DFT results

DFT (PBE) run on SiGe in R-3m, +1% biaxial strain in the (10-10) plane finished: strain normal to the (10-10) plane = -0.460 %